Q: What does PBEsol ΔSCF on r²SCAN geometries give for a vacancy of In in InGaZnO4 (P2/m) (Ga and Zn ordered in rows, charge -3, on the In site with 6 O at 2.15 to 2.21 Å, atom: Zn with 5 O at 1.88 to 2.39 Å, 3.5 Å from the defect) (remark: such values missed their lab check, which had only other elements)?
A: The core-level Zn 2p binding-energy shift (relative to the perfect crystal) is -0.89 eV.